PET-OMAD-S (machine-learned potential) predicts that Mo3 N4 W1 [P2/m, No. 10] has a bulk modulus of 352 GPa.
DFT (PBE) gives a two-dimensional crystal of S6 Ti1 Zr2 (+1.2% uniaxial strain in its plane, at right angles to a shortest lattice vector) an electron affinity of 5.54 eV.
DFT (LDA) gives CdI2-type HfS2 (-1.2% biaxial strain in the (0001) plane) a theoretical smallest direct gap of 1.477 eV.
GFN1-xTB (tight binding) gives Hf1 Se8 Zr3 [P1, No. 1] a volume of 23.7 Å³/atom.